Computed values

With r²SCAN on HSE06 geometries, we obtain for Hg_Al in AlN (charge +1, spin 1, about Cs symmetry, nucleus: Al with 4 N at 1.87 to 1.92 Å, 1.92 Å from the atom with the most spin) (remark: the isotropic part lacks core polarization) an isotropic ²⁷Al HFCC of -9.04 MHz and a b(²⁷Al) = (A∥ − A_iso)/2 of 0.48 MHz.